Simulation summary

InTaS4 (P2/c) was studied in r2SCAN+rVV10, where its formation energy from the elements equals -0.9 eV atom⁻¹.
Within r2SCAN+rVV10, Cu5TeS4 (I4/mmm) is found to have a formation energy from the elements of -0.1 eV atom⁻¹.